Simulation summary

With MACE-MPA-0 (machine-learned potential), we obtain for ordered MgS0.5Te0.5 in R3m (remark: without LO-TO splitting) a top optical phonon of 307 cm-1.
With GFN1-xTB (tight binding), we obtain for Mo2WTaSe8 in P-6m2 ((11-20) in-plane biaxial strain of -0.5%) a density of states within about 0.4 eV of the Fermi level of 0.281 states/eV per atom.